Computed values

compound	space group	system	functional	remark	Fermi-contact hyperfine coupling a for silicon-29 [MHz]	anisotropic ²⁹Si hyperfine constant b (A∥ = a + 2b) [MHz]
3C-silicon carbide	F-43m, No. 216	B_C-B_C pair, 3C polytype, charge +1, spin 1/2, about Cs symmetry, nucleus: Si with 3 C at 1.88 to 1.89 Å and 1 B at 1.94 Å, 1.94 Å from the atom with the most spin, mean of 2 alike	r2SCAN on HSE06 geometries	probably depends on the cell's size; the isotropic part lacks core polarization	9.17	-0.38
c-silicon	-	Ge_Si-S_Si pair, charge +1, spin 1/2, about C3v symmetry, nucleus: Si with 4 Si at 2.35 to 2.36 Å, 5.76 Å from the atom with the most spin, mean of 3 alike	DD-PBE0 on HSE06 geometries	the isotropic part lacks core polarization	-26.2	-1.40